DFT results

| Crystal | Symmetry | Case | Functional | Calculated electronic band gap [eV] |
|---|---|---|---|---|
| trigonal Ag5SnPbO6 | P312, no. 149 | -2.25% axial strain in the [11-20] direction | LDA | 0.00 |